Relaxed structures from a DFT study of interstitial N at the Lomer edge dislocation in Ge (Fd-3m)

They can include metastable forms and reference structures, such as a clean host or a free molecule. Learned potentials proposed many of the starting structures, and made any amorphous part.

The defect in the dipole's cell (Ge560N), relaxed in r2SCAN:
561
Lattice="19.962 -20.1924 -2.0262 19.9653 20.1924 1.9898 0 0 16.0607" pbc="T T T"
Ge 20.052 -18.036 -0.018
Ge 18.172 -16.551 -0.018
Ge 22.155 -16.591 -0.021
Ge 20.495 -12.272 -0.021
Ge 24.506 -12.269 -0.025
Ge 16.591 -12.216 -0.017
Ge 12.661 -12.091 -0.014
Ge 10.648 -10.768 -0.009
Ge 14.667 -10.769 -0.015
Ge 18.564 -10.796 -0.018
Ge 22.503 -10.819 -0.024
Ge 26.572 -10.842 -0.026
Ge 8.648 -6.778 -0.007
Ge 12.643 -6.777 -0.012
Ge 16.522 -6.611 -0.015
Ge 20.401 -6.486 -0.023
Ge 24.44 -6.444 -0.026
Ge 28.589 -6.293 -0.033
Ge 32.698 -6.339 -0.009
Ge 10.646 -5.481 -0.009
Ge 6.784 -5.271 -0.007
Ge 14.51 -5.27 -0.011
Ge 18.359 -5.055 -0.019
Ge 22.342 -5.024 -0.026
Ge 34.849 -4.966 -0.032
Ge 26.411 -4.947 -0.035
Ge 30.684 -4.808 -0.041
Ge 9.396 -1.316 -0.009
Ge 11.887 -1.317 -0.008
Ge 5.641 -0.824 -0.003
Ge 15.639 -0.823 -0.015
Ge 1.613 -0.746 0
Ge 19.665 -0.741 -0.018
Ge 23.696 -0.673 -0.02
Ge 37.504 -0.69 -0.034
Ge 33.407 -0.568 -0.042
Ge 27.669 -0.459 0.013
Ge 30.609 -3.234 1.948
Ge 19.684 -19.445 1.989
Ge 22.339 -15.157 1.987
Ge 18.36 -15.134 1.989
Ge 20.397 -13.699 1.987
Ge 24.427 -13.736 1.983
Ge 16.518 -13.588 1.99
Ge 10.646 -9.431 1.998
Ge 14.666 -9.429 1.992
Ge 18.566 -9.4 1.99
Ge 22.506 -9.366 1.984
Ge 26.578 -9.336 1.981
Ge 30.615 -9.328 1.979
Ge 8.633 -8.109 2.001
Ge 12.661 -8.108 1.996
Ge 16.593 -7.982 1.992
Ge 20.494 -7.917 1.986
Ge 24.505 -7.913 1.981
Ge 28.588 -7.813 1.973
Ge 10.643 -4.179 1.999
Ge 6.869 -3.909 2.001
Ge 14.417 -3.909 1.996
Ge 18.167 -3.639 1.988
Ge 22.152 -3.592 1.983
Ge 26.267 -3.485 1.974
Ge 34.957 -3.496 1.972
Ge 8.87 -2.604 1.999
Ge 12.415 -2.605 2
Ge 5.193 -2.222 2.004
Ge 16.093 -2.219 1.993
Ge 20.044 -2.15 1.989
Ge 24.067 -2.099 1.98
Ge 37.152 -2.11 1.971
Ge 32.981 -1.974 1.969
Ge 28.219 -1.941 1.956
Ge 8.275 1.97 2.002
Ge 13.007 1.97 1.996
Ge 4.109 2.112 2.006
Ge 17.172 2.113 1.993
Ge 21.191 2.163 1.991
Ge 36.066 2.219 1.972
Ge 25.107 2.272 2.016
Ge 28.834 2.605 1.963
Ge 32.375 2.58 1.96
Ge 10.64 3.241 1.999
Ge 6.304 3.497 2.001
Ge 14.977 3.495 1.997
Ge 19.089 3.602 1.994
Ge 23.051 3.675 2.007
Ge 26.833 3.912 1.986
Ge 34.376 3.893 1.972
Ge 30.612 4.172 1.977
Ge 8.623 7.832 1.999
Ge 12.671 7.829 1.998
Ge 16.752 7.918 1.996
Ge 20.757 7.924 1.993
Ge 24.661 7.982 1.986
Ge 28.596 8.102 1.981
Ge 10.648 9.341 1.998
Ge 14.687 9.341 1.998
Ge 18.75 9.372 1.995
Ge 22.689 9.4 1.988
Ge 26.592 9.423 1.986
Ge 24.739 13.579 1.986
Ge 16.848 13.733 1.998
Ge 20.869 13.697 1.993
Ge 22.906 15.132 1.988
Ge 18.934 15.157 1.991
Ge 20.05 -18.037 3.997
Ge 18.171 -16.552 3.996
Ge 22.154 -16.591 3.993
Ge 20.495 -12.272 3.995
Ge 24.505 -12.268 3.991
Ge 16.591 -12.218 3.999
Ge 12.662 -12.09 4.002
Ge 10.65 -10.767 4.006
Ge 14.668 -10.769 4.001
Ge 18.563 -10.796 3.998
Ge 22.502 -10.819 3.992
Ge 26.571 -10.841 3.989
Ge 8.645 -6.777 4.009
Ge 12.641 -6.777 4.003
Ge 16.52 -6.612 4
Ge 20.397 -6.489 3.993
Ge 24.431 -6.446 3.989
Ge 28.561 -6.296 3.983
Ge 32.659 -6.303 3.98
Ge 10.644 -5.481 4.007
Ge 6.78 -5.271 4.009
Ge 14.509 -5.27 4.004
Ge 18.357 -5.056 3.997
Ge 22.337 -5.027 3.992
Ge 34.819 -4.955 3.981
Ge 26.4 -4.946 3.985
Ge 30.606 -4.757 3.968
Ge 9.396 -1.316 4.006
Ge 11.888 -1.316 4.007
Ge 5.637 -0.824 4.012
Ge 15.645 -0.823 4
Ge 1.607 -0.747 4.014
Ge 19.679 -0.743 3.996
Ge 23.722 -0.686 3.991
Ge 37.494 -0.692 3.979
Ge 33.387 -0.557 3.977
Ge 27.826 -0.549 3.98
Ge 7.865 0.553 4.01
Ge 13.418 0.553 4.003
Ge 3.762 0.693 4.013
Ge 17.522 0.695 4
Ge 21.566 0.752 3.996
Ge 25.595 0.839 3.992
Ge 35.616 0.823 3.979
Ge 29.356 1.322 3.979
Ge 31.851 1.311 3.982
Ge 10.643 4.778 4.006
Ge 6.438 4.96 4.009
Ge 14.848 4.958 4.004
Ge 18.91 5.035 4.002
Ge 22.877 5.08 4.009
Ge 26.745 5.273 3.99
Ge 34.472 5.258 3.98
Ge 30.614 5.474 3.984
Ge 8.593 6.313 4.007
Ge 12.693 6.31 4.005
Ge 16.822 6.452 4.005
Ge 20.844 6.505 4.006
Ge 24.732 6.614 3.995
Ge 28.617 6.773 3.991
Ge 32.612 6.772 3.985
Ge 14.698 10.833 4.015
Ge 18.755 10.823 4.003
Ge 22.693 10.793 3.996
Ge 26.591 10.764 3.993
Ge 24.666 12.209 3.994
Ge 12.698 12.347 4.014
Ge 16.759 12.269 4.004
Ge 20.766 12.271 3.999
Ge 19.106 16.593 3.998
Ge 23.086 16.55 3.997
Ge 21.21 18.037 3.996
Ge 19.684 -19.445 6.004
Ge 22.338 -15.157 6.001
Ge 18.359 -15.135 6.004
Ge 20.396 -13.7 6.002
Ge 24.426 -13.736 5.998
Ge 16.518 -13.588 6.009
Ge 10.645 -9.431 6.013
Ge 14.665 -9.429 6.008
Ge 18.565 -9.401 6.005
Ge 22.504 -9.366 5.999
Ge 26.574 -9.336 5.997
Ge 30.608 -9.327 5.994
Ge 8.631 -8.108 6.017
Ge 12.661 -8.108 6.012
Ge 16.593 -7.982 6.008
Ge 20.492 -7.918 6.002
Ge 24.503 -7.913 5.998
Ge 28.584 -7.814 5.995
Ge 10.642 -4.179 6.014
Ge 6.868 -3.909 6.016
Ge 14.418 -3.909 6.011
Ge 18.169 -3.639 6.003
Ge 22.155 -3.593 6
Ge 26.271 -3.487 5.996
Ge 34.949 -3.494 5.991
Ge 30.611 -3.24 5.993
Ge 8.87 -2.604 6.014
Ge 12.415 -2.605 6.015
Ge 5.191 -2.222 6.019
Ge 16.094 -2.22 6.008
Ge 20.048 -2.151 6.005
Ge 24.072 -2.102 6.001
Ge 37.147 -2.11 5.987
Ge 28.238 -1.956 5.996
Ge 32.977 -1.967 5.99
Ge 8.274 1.97 6.017
Ge 13.008 1.969 6.011
Ge 4.108 2.112 6.02
Ge 17.177 2.112 6.007
Ge 21.2 2.157 6.003
Ge 25.151 2.229 6
Ge 36.063 2.218 5.988
Ge 28.835 2.603 5.992
Ge 32.381 2.595 5.994
Ge 10.64 3.241 6.013
Ge 6.304 3.496 6.016
Ge 14.979 3.494 6.011
Ge 19.096 3.599 6.008
Ge 23.076 3.649 6.005
Ge 26.835 3.912 5.998
Ge 34.383 3.901 5.992
Ge 30.612 4.174 5.994
Ge 8.622 7.832 6.014
Ge 12.669 7.829 6.013
Ge 16.753 7.915 6.015
Ge 20.751 7.933 6.007
Ge 24.663 7.984 6.001
Ge 28.599 8.104 5.997
Ge 10.645 9.342 6.012
Ge 14.689 9.336 6.018
Ge 18.746 9.376 6.01
Ge 22.69 9.4 6.004
Ge 26.594 9.424 6.001
Ge 24.734 13.58 6.001
Ge 16.829 13.741 6.009
Ge 20.859 13.7 6.006
Ge 22.898 15.133 6.003
Ge 18.919 15.16 6.006
Ge 20.051 -18.036 8.011
Ge 18.171 -16.552 8.011
Ge 22.155 -16.591 8.008
Ge 20.494 -12.273 8.011
Ge 24.504 -12.269 8.006
Ge 16.591 -12.217 8.017
Ge 12.66 -12.091 8.018
Ge 10.647 -10.768 8.021
Ge 14.666 -10.77 8.016
Ge 18.563 -10.796 8.014
Ge 22.501 -10.82 8.007
Ge 26.571 -10.841 8.004
Ge 8.645 -6.777 8.024
Ge 12.641 -6.777 8.019
Ge 16.521 -6.611 8.015
Ge 20.397 -6.489 8.009
Ge 24.431 -6.446 8.006
Ge 28.561 -6.297 8.006
Ge 32.659 -6.303 8.005
Ge 10.643 -5.481 8.022
Ge 6.78 -5.27 8.024
Ge 14.509 -5.27 8.019
Ge 18.357 -5.056 8.012
Ge 22.338 -5.027 8.01
Ge 34.818 -4.955 8
Ge 26.4 -4.945 8.009
Ge 30.606 -4.757 8.016
Ge 9.396 -1.316 8.021
Ge 11.888 -1.317 8.022
Ge 5.637 -0.824 8.027
Ge 15.645 -0.823 8.015
Ge 1.607 -0.747 8.028
Ge 19.679 -0.744 8.012
Ge 23.722 -0.686 8.01
Ge 37.494 -0.692 7.995
Ge 33.387 -0.557 8.002
Ge 27.827 -0.549 8.011
Ge 7.864 0.553 8.024
Ge 13.418 0.553 8.018
Ge 3.762 0.693 8.028
Ge 17.522 0.694 8.015
Ge 21.566 0.752 8.013
Ge 25.595 0.838 8.009
Ge 35.616 0.823 7.996
Ge 29.357 1.322 8.007
Ge 31.852 1.311 8.006
Ge 10.642 4.777 8.021
Ge 6.437 4.96 8.024
Ge 14.848 4.957 8.018
Ge 18.913 5.031 8.014
Ge 22.878 5.079 7.999
Ge 26.745 5.272 8.005
Ge 34.472 5.258 8.004
Ge 30.614 5.473 8.004
Ge 8.593 6.312 8.022
Ge 12.691 6.309 8.019
Ge 16.826 6.445 8.017
Ge 20.845 6.503 8.007
Ge 24.733 6.612 8.007
Ge 28.617 6.773 8.005
Ge 32.611 6.771 8
Ge 18.749 10.826 8.017
Ge 22.69 10.794 8.01
Ge 26.59 10.764 8.008
Ge 14.682 10.851 8.018
Ge 24.664 12.209 8.008
Ge 16.75 12.276 8.017
Ge 20.761 12.274 8.013
Ge 12.67 12.376 8.019
Ge 19.101 16.593 8.014
Ge 23.083 16.55 8.012
Ge 21.206 18.037 8.011
Ge 19.689 -19.445 10.018
Ge 22.338 -15.158 10.017
Ge 18.358 -15.136 10.02
Ge 20.395 -13.701 10.018
Ge 24.426 -13.736 10.013
Ge 16.517 -13.59 10.024
Ge 10.645 -9.431 10.028
Ge 14.666 -9.428 10.023
Ge 18.566 -9.399 10.021
Ge 22.506 -9.367 10.014
Ge 26.577 -9.336 10.012
Ge 30.614 -9.328 10.01
Ge 8.632 -8.109 10.031
Ge 12.661 -8.108 10.027
Ge 16.593 -7.982 10.023
Ge 20.494 -7.916 10.018
Ge 24.504 -7.914 10.014
Ge 28.587 -7.814 10.017
Ge 10.642 -4.179 10.029
Ge 6.869 -3.909 10.031
Ge 14.417 -3.909 10.026
Ge 18.167 -3.639 10.019
Ge 22.152 -3.592 10.017
Ge 26.267 -3.484 10.018
Ge 34.957 -3.496 10.01
Ge 30.61 -3.236 10.037
Ge 8.87 -2.604 10.029
Ge 12.415 -2.605 10.03
Ge 5.193 -2.222 10.034
Ge 16.093 -2.219 10.024
Ge 20.044 -2.15 10.021
Ge 24.066 -2.099 10.022
Ge 37.152 -2.111 10.002
Ge 32.981 -1.973 10.011
Ge 28.219 -1.94 10.036
Ge 8.275 1.97 10.031
Ge 13.007 1.969 10.025
Ge 4.109 2.112 10.035
Ge 17.172 2.113 10.021
Ge 21.192 2.161 10.018
Ge 36.066 2.218 10.005
Ge 25.108 2.27 9.984
Ge 28.834 2.604 10.022
Ge 32.374 2.579 10.028
Ge 10.639 3.241 10.028
Ge 6.304 3.497 10.031
Ge 14.976 3.494 10.026
Ge 19.09 3.6 10.023
Ge 23.052 3.673 10.003
Ge 26.833 3.912 10.01
Ge 34.375 3.893 10.012
Ge 30.612 4.171 10.012
Ge 8.622 7.832 10.029
Ge 12.669 7.829 10.026
Ge 16.753 7.914 10.02
Ge 20.757 7.923 10.018
Ge 24.661 7.981 10.015
Ge 28.596 8.102 10.013
Ge 10.645 9.342 10.028
Ge 14.688 9.337 10.019
Ge 18.75 9.37 10.02
Ge 22.689 9.398 10.016
Ge 26.591 9.423 10.015
Ge 24.734 13.58 10.016
Ge 16.828 13.741 10.025
Ge 20.859 13.7 10.021
Ge 22.898 15.133 10.019
Ge 18.919 15.159 10.021
Ge 20.05 -18.037 12.027
Ge 18.168 -16.554 12.027
Ge 22.154 -16.592 12.024
Ge 20.495 -12.272 12.026
Ge 24.505 -12.269 12.021
Ge 16.591 -12.216 12.03
Ge 12.661 -12.09 12.033
Ge 10.647 -10.768 12.036
Ge 14.667 -10.769 12.031
Ge 18.564 -10.795 12.028
Ge 22.503 -10.819 12.022
Ge 26.572 -10.842 12.019
Ge 8.648 -6.778 12.038
Ge 12.643 -6.777 12.033
Ge 16.522 -6.611 12.03
Ge 20.401 -6.486 12.025
Ge 24.44 -6.445 12.02
Ge 28.587 -6.293 12.023
Ge 32.697 -6.338 11.995
Ge 10.645 -5.481 12.037
Ge 6.784 -5.271 12.039
Ge 14.51 -5.27 12.034
Ge 18.358 -5.056 12.028
Ge 22.342 -5.024 12.027
Ge 34.849 -4.967 12.013
Ge 26.41 -4.946 12.029
Ge 30.681 -4.808 12.026
Ge 9.396 -1.316 12.036
Ge 11.887 -1.317 12.037
Ge 5.64 -0.824 12.042
Ge 15.639 -0.823 12.03
Ge 1.613 -0.746 12.042
Ge 19.665 -0.742 12.026
Ge 23.694 -0.674 12.022
Ge 37.504 -0.691 12.008
Ge 33.407 -0.567 12.021
Ge 27.668 -0.46 11.98
Ge 7.866 0.553 12.04
Ge 13.415 0.554 12.033
Ge 3.765 0.694 12.043
Ge 17.514 0.696 12.03
Ge 21.548 0.754 12.028
Ge 35.619 0.819 12.008
Ge 25.519 0.902 11.983
Ge 29.332 1.292 12.023
Ge 31.831 1.271 12.028
Ge 10.642 4.778 12.036
Ge 6.438 4.96 12.039
Ge 14.848 4.958 12.033
Ge 18.909 5.035 12.029
Ge 22.88 5.072 12.023
Ge 26.74 5.268 12.02
Ge 34.47 5.257 12.018
Ge 30.61 5.473 12.019
Ge 8.593 6.313 12.037
Ge 12.692 6.31 12.034
Ge 16.821 6.452 12.031
Ge 20.847 6.5 12.027
Ge 24.73 6.612 12.023
Ge 28.613 6.771 12.021
Ge 32.609 6.77 12.016
Ge 14.697 10.834 12.023
Ge 18.757 10.82 12.028
Ge 22.693 10.791 12.024
Ge 26.591 10.763 12.022
Ge 24.666 12.208 12.023
Ge 12.696 12.348 12.024
Ge 16.76 12.267 12.027
Ge 20.766 12.271 12.026
Ge 19.106 16.593 12.029
Ge 23.086 16.55 12.027
Ge 21.21 18.037 12.026
Ge 19.689 -19.445 14.036
Ge 22.338 -15.158 14.032
Ge 18.358 -15.136 14.034
Ge 20.396 -13.7 14.032
Ge 24.426 -13.736 14.029
Ge 16.517 -13.59 14.036
Ge 10.645 -9.431 14.043
Ge 14.666 -9.428 14.038
Ge 18.567 -9.399 14.035
Ge 22.507 -9.365 14.029
Ge 26.58 -9.337 14.027
Ge 30.618 -9.33 14.024
Ge 8.632 -8.109 14.047
Ge 12.661 -8.108 14.042
Ge 16.594 -7.982 14.038
Ge 20.495 -7.916 14.032
Ge 24.508 -7.913 14.028
Ge 28.592 -7.819 14.025
Ge 10.645 -4.179 14.044
Ge 6.874 -3.909 14.046
Ge 14.415 -3.908 14.041
Ge 18.159 -3.638 14.034
Ge 22.137 -3.582 14.03
Ge 26.231 -3.471 14.027
Ge 35.073 -3.51 14.021
Ge 30.91 -3.276 14.023
Ge 8.873 -2.605 14.044
Ge 12.415 -2.604 14.045
Ge 5.203 -2.222 14.05
Ge 16.089 -2.219 14.039
Ge 20.033 -2.149 14.036
Ge 24.048 -2.094 14.032
Ge 37.215 -2.117 14.017
Ge 33.142 -2.018 14.02
N 29.801 -1.888 14.026
Ge 28.017 -1.752 14.027
Ge 8.275 1.97 14.047
Ge 13.006 1.97 14.041
Ge 17.171 2.113 14.037
Ge 21.188 2.163 14.034
Ge 36.062 2.215 14.019
Ge 25.115 2.252 14.031
Ge 28.827 2.599 14.023
Ge 32.364 2.578 14.025
Ge 10.639 3.242 14.044
Ge 6.304 3.497 14.046
Ge 14.976 3.496 14.042
Ge 19.087 3.603 14.039
Ge 23.058 3.663 14.035
Ge 26.827 3.907 14.028
Ge 34.37 3.887 14.022
Ge 30.604 4.169 14.025
Ge 8.623 7.832 14.044
Ge 12.671 7.829 14.042
Ge 16.751 7.918 14.039
Ge 20.757 7.924 14.035
Ge 24.661 7.981 14.031
Ge 28.595 8.102 14.027
Ge 10.648 9.34 14.043
Ge 14.687 9.341 14.039
Ge 18.75 9.372 14.038
Ge 22.689 9.399 14.033
Ge 26.591 9.423 14.031
Ge 24.739 13.579 14.03
Ge 16.849 13.731 14.034
Ge 20.869 13.697 14.034
Ge 22.906 15.132 14.034
Ge 18.934 15.157 14.036
Ge 4.109 2.112 14.051
Ge 13.415 0.554 16.049
Ge 17.514 0.696 16.046
Ge 21.548 0.755 16.043
Ge 35.619 0.82 16.029
Ge 29.333 1.292 16.025
Ge 31.831 1.272 16.022
Ge 14.848 4.958 16.049
Ge 18.909 5.036 16.046
Ge 22.88 5.073 16.045
Ge 26.74 5.269 16.035
Ge 34.47 5.257 16.026
Ge 30.61 5.473 16.03
Ge 16.822 6.453 16.049
Ge 20.847 6.501 16.046
Ge 24.731 6.612 16.04
Ge 28.613 6.771 16.036
Ge 32.609 6.77 16.029
Ge 14.694 10.842 16.049
Ge 18.757 10.821 16.046
Ge 22.692 10.792 16.04
Ge 26.591 10.763 16.038
Ge 24.666 12.209 16.039
Ge 16.76 12.271 16.047
Ge 20.766 12.272 16.043
Ge 12.691 12.36 16.05
Ge 23.103 16.549 16.042
Ge 19.151 16.589 16.044
Ge 21.235 18.037 16.041
Ge 7.866 0.554 16.055
Ge 3.766 0.694 16.059
Ge 25.521 0.903 16.08
Ge 10.643 4.778 16.052
Ge 6.438 4.96 16.054
Ge 8.593 6.313 16.052
Ge 12.693 6.311 16.05
